DFT results

Crystal	Space group	Case	Functional	Remark	Result	observed
GeSe2	P-3m1	-	MS2	-	calculated energy band gap 0.00 eV	GeSe2 (amorphous): optical gap 2.2 eV (optical absorption)
tetragonal Hg₂PbSiP₄	I-4	-	r2SCAN	doubtful: the gap is so narrow that the bands may be inverted	m_h* (harmonic average over directions) 0.058 m₀	-
TiV6Mn2	C2/m	-	r2SCAN	-	Debye temperature derived from elastic moduli 442.2 K	-
rhombohedral Mn₂Pt₃Ni₂	R3m	-	PBEsol	-	volume 13.4 Å³ per atom	-
Sc6BC	P2/m	+0.8% biaxial strain in the (001) plane	r2SCAN	-	longest B–X distance (X = first-shell neighbor) 2.410 angstrom; relative change in the (001) interplanar spacing -0.327 %	-
KCdCO3F	P-6m2	-	SCAN	doubtful	m_h* (harmonic average over directions) 5.947 m₀	-
trigonal InBN₂	P-3m1	-	PBEsol	without LO-TO splitting	ω_max(Γ) 1519 cm^-1	-
Ca2MgSi2O7	P-421m	-	PBEsol	-	ΔH_f -3.06 eV atom⁻¹	formation enthalpy -926.2 kcal/mol (akermanite, 298 K)
alpha-tungsten trioxide	P4/ncc	uniaxial strain ε = +2.4% along [100]	optB88-vdW	-	m_h* (harmonic average over directions) 1.590 m₀	-
orthorhombic Ge₄SPoTe₂	Fmm2	+0.8% equibiaxial strain in (001)	HSE06	doubtful: the cell may not be fully relaxed	cell length c 8.882 angstrom; calculated density 5.984 g/cc; longest Po–X distance (X = first-shell neighbor) 3.150 angstrom; relative change in the (001) interplanar spacing -0.152 %	-
orthorhombic MnCo₂PdNi₄	Pmmm	-	r2SCAN	-	calculated energy band gap 0.00 eV	-
tetragonal Pd₄Au₅	I4/mmm	-	SevenNet-0 (machine-learned potential)	-	c44 40.67 GPa; Poisson's ratio ν_H in the Hill approximation 0.413; polycrystalline longitudinal sound velocity 3.410 km s⁻¹; polycrystalline transverse sound velocity 1.315 km s⁻¹; Debye temperature derived from elastic moduli 172.9 K	-